First-principles data

* 1T-ZrS₂: PBE0 high-frequency dielectric constant 6.06; vs observed: electronic permittivity = 9.23 (in the basal plane, infrared reflectivity)